Calculated properties

NiPdPtIn in #216 was studied in r2SCAN, where its average volume per atom equals 15.2 Å³/atom.
La$_{12}$YCo$_7$ in #148 was studied in r2SCAN, where its average volume per atom equals 28.5 Å³/atom.